DFT results

With PBEsol, we obtain for V2GaC [P63/mmc] a DOS near E_F (about ±0.4 eV) of 0.560 states/eV per atom.
Calculations on the (010) surface of NbCuTe2 [P21/m] (5.7 Å film) with HSE06 yield a calculated E_g of 0.76 eV.
Calculations on the Sb_Te defect (4-fold site) in AlCsTe2 [C2, #5] (1 in 16) with HSE06 (remark: doubtful: it includes the strain energy of another functional's geometry) yield a substitution energy E_sub of 1.96 eV.
Calculations on a (010)-oriented slab of Co2FeB (about 10 Å thick, with Pd for the outermost Co) with LDA yield a calculated E_g of 0.00 eV.
With LDA, we obtain for the (110) surface of NbNi2Sn [Fm-3m] (13.0 Å film) a work function Φ of 4.77 eV.
Calculations on Sn substituting for Ga (site 1 of 3) in Ga3Al5P7As [R3m] (1 in 9) with HSE06 yield a calculated largest gap near E_F of 1.918 eV and a calculated HOMO-LUMO gap of 0.000 eV.
Calculations on the Va_Sb⁰ defect (next to 5 La and 1 Y) in YLa3Sb4 [Cmmm, #65] (32-atom cell, from the pure elements) with WC (remark: doubtful: it includes the strain energy of another functional's geometry) yield a formation enthalpy of 3.33 eV.
Calculations on the (110) surface of ScPt5Zn4 [P4/mmm] (6.1 Å film) with vdW-DF-C09 (remark: doubtful: it includes the strain energy of another functional's geometry) yield a surface energy σ of 2.07 J m-2.